First-principles data

With HSE06, we obtain for ordered PbSi0.5Ge1.5 in Cm (remark: doubtful: it includes the strain energy of another functional's geometry) a formation enthalpy of 0.22 eV/atom.
Calculations on RuPdZn2 in Fm-3m with PBEsol yield a bulk resistivity at room temperature of 5.9 uOhm cm.